At the HSE06 level, a defect pair of a nitrogen self-interstitial and an aluminum atom occupying a gallium lattice site in gallium(III) nitride (GaN) (charge +1, spin 1, about Cs symmetry, nucleus: N with 1 N at 1.26 Å, 1 Al at 1.90 Å and 1 Ga at 1.98 Å, part of the defect, 1.26 Å from the atom with the most spin) shows a smallest-magnitude principal value of the ¹⁴N hyperfine tensor of 8.39 MHz, a ¹⁴N HFC principal value Aii (second largest in magnitude) of -12.4 MHz, a largest-magnitude principal value of the ¹⁴N hyperfine tensor of 35.0 MHz and a core contribution to A_iso(¹⁴N) of -21.9 MHz.